r2SCAN+rVV10 gives an antipolar Pbca ZrO₂ (011) slab in vacuum (8 cation layers) (H₂O adsorbed on both surfaces at 3 per 74 Å² each, indexed to lattice parameters 10.1, 5.3 and 5.1 Å) (remark: not checked against measurements; sensitive to the arrangement of H; the k-mesh can miss a band edge) an IE (higher-E_vac face) of 6.67 eV, an IP (surface with the lower vacuum level) of 6.64 eV, an electron affinity (EA) at the higher-vacuum-level face of 2.37 eV, an EEA on the low-vacuum-level side of the slab of 2.34 eV and a calculated band gap (counting any surface states) of 4.30 eV.
one-shot HSE06 on r2SCAN+rVV10 orbitals and geometries predicts that a nonpolar o-phase (Pbcn) HfO₂ (010) film with 4 layers of metal ions and vacuum on both sides (hkl relative to a 4.9 Å × 5.7 Å × 5.2 Å cell, unpassivated) (remark: this method missed its lab check; the k-mesh can miss a band edge) has an average bulk-referenced IP of the two surfaces of 8.63 eV.
one-shot HSE06 on r2SCAN+rVV10 orbitals and geometries gives an isolated slab with 5 metal-atom layers built from bulk ferroelectric Pca21 Hf₀.₅Zr₀.₅O₂ in the (111) orientation (polarization along c, alternating Hf and Zr planes, 2 O per 45 Å² cell on each surface replaced by 2 F each) (remark: this method missed its lab check; the k-mesh can miss a band edge) an ionisation energy I from bulk Ev at the surface with positive bound charge of 7.33 eV and an ionisation energy from the bulk band edge (polarisation's negative face) of 10.49 eV.